Simulation summary

1. delafossite AgInO2 (R-3m), +3.6% biaxial strain in the (0001) plane, other dimensions held: GGA-PBEsol strain energy per atom 25.64 meV/atom, mean in-plane stress σ∥ (positive = tensile) 7.489 GPa
2. wurtzite ZnO (P63mc), -0.75% biaxial strain in the (0001) plane: rigid-ion Morse (force field) strain energy per atom 0.794 meV/atom, mean in-plane stress σ∥ (positive = tensile) -1.478 GPa
3. gallium(III) antimonide, biaxial ε∥ = -0.75%, (110) plane: LAK strain energy per atom 1.357 meV/atom, mean in-plane stress σ∥ (positive = tensile) -1.036 GPa
4. γ-CuTi-type ZrAg, +2.4% uniaxial deformation along [110]: MEAM (force field) strain energy per atom 4.591 meV/atom, stress along the uniaxial loading direction (positive for tension) 3.057 GPa
5. GaBAs2 (P-4m2, no. 115), (001) in-plane biaxial strain of +2.4%, no out-of-plane cell relaxation: GGA-PBE strain energy per atom 12.63 meV/atom, mean in-plane stress σ∥ (positive = tensile) 4.287 GPa
6. cubic perovskite CsCdF3 (Pm-3m), +2% biaxial strain in the (001) plane, other dimensions held: rSCAN strain energy per atom 4.960 meV/atom, mean in-plane stress σ∥ (positive = tensile) 2.807 GPa
7. tetragonal perovskite lead(II) titanate, biaxial ε∥ = -2%, (001) plane: GGA-PBE (remark: doubtful: it relaxed to a cell whose proportions differ from the given one's by over 8%) strain energy per atom 5.915 meV/atom, mean in-plane stress σ∥ (positive = tensile) -3.440 GPa
8. fluorite-type strontium difluoride, biaxial ε∥ = -0.8%, (001) plane: GGA-PBEsol strain energy per atom 1.149 meV/atom, mean in-plane stress σ∥ (positive = tensile) -1.119 GPa
9. diamond (carbon), +0.8% uniaxial deformation along [001]: PET-OMat-S (machine-learned potential) strain energy per atom 1.160 meV/atom, stress along the uniaxial loading direction (positive for tension) 7.938 GPa
10. InAlSb2 (P-4m2), -2.25% biaxial strain in the (001) plane: r²SCAN+D4 strain energy per atom 7.986 meV/atom, mean in-plane stress σ∥ (positive = tensile) -1.822 GPa
11. indium monophosphide, uniaxial [001] strain of +3%, laterally clamped: GGA-PBE strain energy per atom 6.289 meV/atom, stress along the uniaxial loading direction (positive for tension) 2.521 GPa
12. indium(II) telluride (Fm-3m, no. 225), biaxial ε∥ = -1%, (111) plane: vdW-DF-C09 (remark: doubtful) strain energy per atom 1.088 meV/atom